Calculated properties

Ca3MgN2Sb2Zn2 (space group Pm); r²SCAN; average of the 2 shortest interatomic distances from the Sb site: 2.560 Å